Computed values

## Zr₂Pd₂GaBi (I-42d)
r2SCAN results
hydrostatic pressure coefficient of the energy gap: 6.5 meV/GPa
calculated volume deformation potential of the band gap aV: -0.79 eV
calculated direct-gap volume deformation potential aV: -0.79 eV
B: 122 GPa

## K₂Ni₃Se₄ (Fddd)
r2SCAN results
hydrostatic pressure coefficient of the energy gap: -19.2 meV/GPa
calculated volume deformation potential of the band gap aV: 0.43 eV
calculated direct-gap volume deformation potential aV: 0.43 eV
B: 22.5 GPa

## KCuO (I4/mmm)
r2SCAN results
hydrostatic pressure coefficient of the energy gap: 39.2 meV/GPa
calculated volume deformation potential of the band gap aV: -1.39 eV
calculated direct-gap volume deformation potential aV: -1.60 eV
B: 35.3 GPa

## double perovskite barium ytterbium niobate
r2SCAN results
hydrostatic pressure coefficient of the energy gap: 6.7 meV/GPa
calculated volume deformation potential of the band gap aV: -1.01 eV
calculated direct-gap volume deformation potential aV: -1.06 eV
slope of ln(magnetic moment) vs. ln(volume): 0.01
B: 151 GPa